LAK ΔSCF on r2SCAN geometries gives a metal with a share of the trapped electrons at interstitial H (charge -1; with two electrons trapped on metals) in amorphous InGaZnO_x (In/Ga/Zn molar ratio 1/3/2) (remark: not checked against measurements; a learned potential made the glass; some sites may ionize in a larger cell; some sites include a lasting rearrangement of the glass; most sites are probably less stable than at charge +1) an In 3d binding energy shift scatter (1σ, 27 sites where the selected atom is In) of 0.30 eV.

PBEsol on HSE06 geometries predicts that Ni on Mg's site in MgO [Fm-3m] (charge -1, spin 1/2, about D2h symmetry, nucleus: Mg with 6 O at 2.05 to 2.11 Å, 4.2 Å from the atom with the most spin, mean of 2 alike) (remark: not a gapped ground state in this method; the isotropic part lacks core polarization) has an A_iso(²⁵Mg) of -2.42 MHz and an axial component b of the ²⁵Mg hyperfine tensor (A∥ = A_iso + 2b) of -0.20 MHz.

optB88-vdW//rev-vdW-DF2 predicts that splitting of chemisorbed Co(CH2CHCH2) into a cobalt adatom and adsorbed CH2CHCH2 on CoSi2(110) with a mixed cobalt/silicon termination (remark: the same calculation in rev-vdW-DF2 missed its lab check) has an activation energy from the adsorbed reactant of 0.54 eV.

transition-state theory with Eckart tunneling on ωB97M-V//ωB97X-D3(BJ) (ωB97X-V for some structures) predicts that the gas-phase ligand exchange RuCl4 + Al(C2H5)3 → Ru(C2H5)Cl3 + Al(C2H5)2Cl (remark: not checked against measurements; a ground state's spin is unsure; part of the path wasn't followed, so the barrier may be higher; overstated, as the saddle lies below the reactants) has a log₁₀ of the second-order rate constant (cm³ molecule⁻¹ s⁻¹) in the infinite-pressure limit at 100 °C of -10.8, a log₁₀ of the second-order rate constant (cm³ molecule⁻¹ s⁻¹) in the infinite-pressure limit at 200 °C of -11.7, a log₁₀ of the second-order rate constant (cm³ molecule⁻¹ s⁻¹) in the infinite-pressure limit at 300 °C of -12.3 and a log₁₀ of the second-order rate constant (cm³ molecule⁻¹ s⁻¹) in the infinite-pressure limit at 400 °C of -12.7.

r2SCAN on r2SCAN+rVV10 geometries gives a Ti atom (in I3Ti; bonded to 3 I, and to 2 O of the surface) of the adsorbed product of the step O-H* + TiI4 → O-TiI3* + HI on surface-hydroxylated anatase TiO2(001) (4.7 OH_t/nm²) (coverage 0.78 per nm²) (remark: the real surface's full reconstruction is left out; the product may have lower forms) a ground-state partial charge on Ti from Bader analysis of 1.91 e, a q_Bader(Ti) with the core hole (hole charge included) of 1.60 e and an adsorbate Bader electron gain in the core-hole state (overstates charge transfer) of 0.37.

r2SCAN on HSE06 geometries gives Al_Ga-Fe_Ga in GaN (charge 0, spin 5/2, about C1 symmetry, nucleus: Ga with 4 N at 1.94 to 1.95 Å, 3.2 Å from the atom with the most spin, mean of 2 alike) (remark: the sign means little, as η is near 1) a CQ(⁶⁹Ga) of 1.67 MHz.

HSE06-D3(BJ)//r2SCAN+rVV10 gives the etch step *InBr + Br2(g) → *InBr-Br + Br (on 1 As), where Br is shared with In (Br2 splitting its Br-Br bond; once the site has reacted with 1 Br2) on bare InAs(110) (1.57 nm² cell) (remark: not checked against measurements; a barrierless path may exist; a higher saddle may lie on the way; a lower path may exist; the saddle covers only a later part of the step) a reaction barrier with respect to the path's starting point of 0.26 eV and a saddle-point energy relative to the separated reactants of -2.38 eV.

HSE06 on r2SCAN geometries gives an extra Mo atom in amorphous sp²-bonded BN (Fermi level at mid-gap) (remark: not checked against measurements; the glass is a bond-switching model) a preferred charge state of 1 e.

transition-state theory on RPBE//r2SCAN+rVV10 predicts that the reaction Cl* + AlMe2* → AlMe2Cl (ligand's removal by a reducing agent's fragment; following AlMe2Cl → AlMe2* + Cl*; the grafted Al is bonded to four W of the surface) on clean (110) surface of W (1.13 nm² cell) (remark: not checked against measurements; the products lie above the transition state; the starting surface has a lower form) has a log10 k (k in s⁻¹) at 100 °C of 7.7, a log10 k (k in s⁻¹) at 200 °C of 8.6, a log10 k (k in s⁻¹) at 300 °C of 9.3 and a log10 k (k in s⁻¹) at 400 °C of 9.7.

r2SCAN+rVV10//rev-vdW-DF2 gives the dissociation of adsorbed MoCl4 into adsorbed MoCl3 and Cl on CO-precovered Mo(110) (10.7 CO per nm²) (1.12 nm² cell) (remark: the same calculation in rev-vdW-DF2 missed its lab check on clean surfaces' barriers; the saddle has no imaginary mode on a rigid slab; the top lies below the separated reactants or products) a TS energy vs. gas-phase reactant of -1.39 eV.

DD-PBE0 on HSE06 geometries predicts that Ni_Zr in baddeleyite (ZrO2) (charge -1, spin 1/2, about C1 symmetry, nucleus: Ni with 6 O at 1.86 to 2.19 Å, part of the defect and with the most spin) has a Voronoi atomic spin population ρ of 0.979 electrons.

r2SCAN-D4//ωB97X-D3(BJ) gives the gas-phase protolysis TaClF4 + HCl → TaCl2F3 + HF (remark: the same calculation in ωB97M-V missed its lab check on activation energies; the saddle lies below the separated products) an activation enthalpy at 298 K relative to the separated reactants on the singlet surface of 6.1 kJ/mol.

r²SCAN predicts that ZB GaN containing 8.33% beryllium and 8.33% titanium (cation basis) (stress-free, one quasi-random Ga40Be4Ti4N48 cell) (remark: not checked against measurements) has a ΔE relative to wurtzite of 3.0 meV per formula unit.

r²SCAN gives an O vacancy holding one H (charge 0; as H on metal; the missing O was bonded to 1 Ga and 2 Zn; nearest metals Zn at 1.6 Å, Ga at 1.9 Å, Zn at 1.9 Å, Zn at 3.1 Å and Zn at 3.5 Å) in a-GaZnO (Ga:Zn = 1:5) (remark: not checked against measurements; a learned potential made the glass; it may ionize in a larger cell; this form is never the stable one in HSE06) an In, Ga and H hyperfine-induced ESR width (SD of the full spectrum about its centre) of 82.4 mT, a second-moment width √M2 of the full In, Ga and H ESR hyperfine envelope omitting the nucleus with the largest share of M2 of 4.3 mT and an unpaired-spin participation ratio relative to the cell size (about 150 atoms) of 0.041.

r2SCAN-D4/SMD//B3LYP-D4 gives the cleavage of the Si-N bond in Si(OH)F2-NHSiH3 (Si3N4 cluster model) by aqueous HF in the presence of HCl (3 further explicit waters, etchant at 1 mol/L, its parts already together, associative path) (remark: this method missed its lab check; ωB97M-V's Si-N barriers are far below those from measured etch rates) a Gibbs free energy of activation ΔG‡ at 25 °C for the greatest climb from the reactants or any previously reached minimum of 41.0 kJ/mol and a log10(k_Eyring/s⁻¹) per bond at 25 °C with 1 mol/L pre-associated etchant of 5.6.

r²SCAN predicts that Cr solute atom at the [001] symmetric tilt Σ5 (210) grain boundary in face-centred cubic Cu (most stable site, one solute atom per 0.86 nm²) has a distance between the chromium solute and its closest copper neighbor of 2.65 angstrom, a Bader charge on the Cr solute atom of 0.77 e, a m_Hirshfeld of the Cr solute of 3.69 μB and a Cr solute Voronoi volume of 14.1 Å3.

HSE predicts that interstitial H near the Ge(001)/SiO2 interface (0.4 Å into the amorphous SiO2 from interface 2, bonded to 1 O at charge +1, bonded to 1 O at charge -1) (remark: one site in one model; a metastable level; includes a wider rearrangement of the stack; its rebonding leaves an atom further out short of a bond; the H stays a proton, with its electrons on the stack's own atoms; its depth differs with its charge; this method missed its lab check; includes rebonding) has a defect level for the vertical transition from charge 0 to -1, measured from the germanium valence band edge of 0.73 eV, a structural relaxation energy after vertical charging, q = 0 to q = -1 of 0.65 eV and a 1D configuration coordinate offset ΔQ, charge states 0/-1 of 16.4 amu^½ Å.

TASK gives O interstitial near the amorphous HfO2/amorphous InGa3Zn2O8 interface (1.0 Å into the amorphous InGa3Zn2O8 from interface 2, bonded to 1 Hf + 1 In + 2 O at charge +2, bonded to 2 Hf + 1 In at charge -2) (remark: one site in one model; the defect moves or rebonds away from this site; the same calculation in HSE06 missed its lab check) an effective electron correlation energy, U_eff, of the defect in charge state 0 of 1.73 eV.

r²SCAN gives an extra Ni atom in amorphous La2Hf2O7 (charge +3, mean over cells' lowest sites) (remark: a learned potential made the glass) a net atomic charge of Ni from Bader analysis of 1.40 e and a net spin magnetization of 3 μB.

r²SCAN predicts that an O atom (bonded to 4 In; 3.43 Å from the defect) at an O vacancy (charge 0; the missing O was bonded to 1 In, 1 Ga and 1 Zn; nearest metals In at 1.8 Å, Ga at 2.5 Å, Zn at 2.6 Å, Zn at 2.7 Å and In at 3.3 Å) in amorphous InGaZnO_x (In/Ga/Zn molar ratio 3/2/1) (remark: such values missed their lab check; a learned potential made the glass; it may ionize in a larger cell) has a C_Q (e²qQ/h) of ¹⁷O of -1.62 MHz and an EFG tensor asymmetry of 0.52.

r²SCAN predicts that a Ga atom (with a share of the trapped electrons; neighbours O at 1.86, 1.90, 1.99 and 2.11 Å; nearest metal In at 2.65 Å; 3.57 Å from the defect) at interstitial H (charge -1; as a hydroxyl; nearest metals Zn at 2.6 Å, Zn at 2.6 Å, Zn at 2.6 Å, Ga at 2.7 Å and Zn at 2.7 Å) in amorphous InGaZnO_x (In/Ga/Zn molar ratio 1/3/6) (remark: not checked against measurements; a learned potential made the glass; metals trap two of the electrons, and in HSE06 such forms are almost never as stable as charge +1; includes a lasting rearrangement of the glass; without the cell's charged background, about 0.2 eV higher per unit of positive charge; with the core hole its sign may differ) has a Ga 1s binding energy shift without final-state effects, relative to the Ga average in the defect-free film of 0.04 eV and a Ga 1s BE shift (initial state only, same atom, defective minus pristine) of 0.11 eV.

HSE gives Mg_Al-Zn_Al in AlN (in its lowest form at each charge) (remark: the spin is unsure; not checked against measurements) an Ω_rel for q = +1 with EF at the valence-band maximum of 9.7 Å3, a V_rel (q = +1, EF = CBM) of 16.7 Å3, a strain derivative of the defect formation energy, dE_f/dε, for biaxial tension in the (001) plane, q = +1, EF at the VBM of -164 meV/%, a rate of change of the formation energy with uniaxial-stress tensile strain along [100], q = +1, Fermi energy at the valence band edge, lowest value over orientations of -73 meV/% and an upper limit over orientations of the formation energy vs. tensile strain slope, uniaxial stress along [100], charge +1, Fermi energy at the valence band edge of -29 meV/%.

HSE predicts that N-vacancy defect near the interface between Si3N4 and Si(111) (3.2 Å into the amorphous Si3N4 from interface 1, at a site bonded to 3 Si) (remark: one site in one model; this method missed its lab check) has an effective electron correlation energy, U_eff, of the defect in charge state 0 of 0.61 eV.

r²SCAN predicts that BAs [F-43m] (under a constant hydrostatic pressure of 4 GPa, in shear on (111) along [11-2], other stresses relaxed, stress and strain counted from the hydrostatic state) has a separation of the boron–arsenic neighbours most extended by the load when sheared to 38.5% strain of 2.169 angstrom, a separation of the boron–arsenic neighbours most extended by the load when sheared to 42% strain of 2.187 angstrom, a separation of the boron–arsenic neighbours most extended by the load when sheared to 45.5% strain of 2.205 angstrom, a separation of the boron–arsenic neighbours most extended by the load when sheared to 49% strain of 2.226 angstrom, a separation of the boron–arsenic neighbours most extended by the load when sheared to 52.5% strain of 2.249 angstrom and a separation of the boron–arsenic neighbours most extended by the load when sheared to 56% strain of 2.278 angstrom.